Calculated properties

Calculations on the (0001) surface of Lu (P63/mmc) (21.9 Å film) with DFT-PBE yield a surface energy of 1.17 J/m².
Calculations on the (110) surface plane of bcc Ta (thickness t = 13.9 Å) with DFT-PBE yield a surface energy of 2.34 J/m². When Ta (Im-3m) is measured, the mean surface energy is 2.5 J/m² (at the melting point).
Calculations on the (010) surface of Ta2W2Mo (Fmm2) (9.1 Å film) with DFT-r2SCAN (remark: doubtful: it includes the strain energy of another functional's geometry) yield a surface energy of 2.95 J/m².
Calculations on the (100) surface plane of Hg$_2$MgSeTe$_2$ (I$\bar{4}$m2, #119) (thickness t = 9.2 Å) with DFT-PBE yield a surface energy of 0.17 J/m².
With DFT-PBE, we obtain for the (100) surface plane of Al$_2$N$_5$Sc$_3$ (C2/m, #12) (thickness t = 17.6 Å) (remark: doubtful: it includes the strain energy of another functional's geometry) a surface energy of 3.04 J/m².
With PET-OMAD-S (machine-learned potential), we obtain for the (11$\bar{2}$0) surface plane of CdSSeZn (P3m1, #156) (thickness t = 8.2 Å) a surface energy of 0.24 J/m².
Calculations on the (11-20) surface of InGaS3 (R3c) (6.4 Å film) with MACE-MPA-0+D3(BJ) (machine-learned potential) yield a surface energy of 0.51 J/m².
With PW91, we obtain for the (11-20) surface of CdHgSe2 (P3m1) (8.7 Å film) (remark: doubtful: it includes the strain energy of another functional's geometry) a surface energy of 0.23 J/m².
With DFT-PBEsol, we obtain for the (100) surface of Ti2Ni2GeSi (Pmn21) (7.3 Å film) a surface energy of 2.64 J/m².
Calculations on the (10$\bar{1}$0) surface plane of CrFe$_2$ (P$\bar{3}$m1, #164) (thickness t = 10.3 Å) with PET-OMat-S (machine-learned potential) yield a surface energy of 2.86 J/m².
With PET-MAD-S 1.6 (machine-learned potential), we obtain for the (110) surface plane of GaLi$_2$Pd (F$\bar{4}$3m, #216) (thickness t = 12.8 Å) a surface energy of 0.96 J/m².
With DFT-PBE, we obtain for the (101) surface plane of LaRu$_2$Si$_2$ (I4/mmm, #139) (thickness t = 3.9 Å) a surface energy of 1.87 J/m².